| formula | space group | system | method | calculated band gap [eV] | expt. |
|---|---|---|---|---|---|
| Ba2InTaO6 | P4/mmm | - | PBE0+D3(BJ)-ATM | 2.63 | - |
| GeSi5 | Pmma | - | DFT (PBE) | 0.58 | - |
| Li4TaBiNb2O12 | R3 | -3% uniaxial strain along [0001] | optB88-vdW | 2.15 | - |
| BAlN2 | P-4m2 | under biaxial strain of -1.5% in the (001) plane | DFT (r2SCAN) | 3.74 | - |
| Zn2GeSiN4 | Pc | +0.5% biaxial strain in the (100) plane | HSE06@PBE | 3.84 | - |
| B1 RbCl | - | - | PBE0 | 6.86 | band gap = 8.29 eV |
| MgBe2N2 | P-3m1 | - | HSE06@PBE | 5.44 | - |
| CuAu-ordered Al0.5Ga0.5N | P-4m2 | under biaxial strain of +2% in the (001) plane, other dimensions fixed | DFT (LDA) | 2.69 | - |